HSE06 hybrid DFT gives F migration by the interstitial mechanism in SiC (space group F-43m) (3C, charge -1) (remark: At the lowest form or the saddle a carrier is only weakly bound, and spreads over much of the supercell; At the highest saddle the closed shell isn't the lowest electronic state) a migration energy (E$_m$) for three-dimensional transport of 3.00 eV.
r2SCAN meta-GGA predicts that diffusion of interstitial Sn in zinc-blende BN (q = +2) has a migration energy (E$_m$) for three-dimensional transport of 6.98 eV.